Zn8TeSe7 (F-43m) was studied in r²SCAN, where its F_vib including zero-point energy at 50 K equals 27 meV atom⁻¹, its F_vib including zero-point energy at 100 K equals 22 meV atom⁻¹, its F_vib including zero-point energy at 200 K equals 0.0 meV atom⁻¹, its F_vib including zero-point energy at 298 K equals -33 meV atom⁻¹, its F_vib including zero-point energy at 600 K equals -177 meV atom⁻¹ and its F_vib including zero-point energy at 1000 K equals -428 meV atom⁻¹.